Within r²SCAN+rVV10, copper disulphide in C2/m (metal: Na, role: cathode) is found to have a mean voltage with Na down to 1.5 V of 1.90 V, a capacity for Na down to 1.5 V of 577 mAh/g and a change of volume with Na down to 1.5 V of 135 %.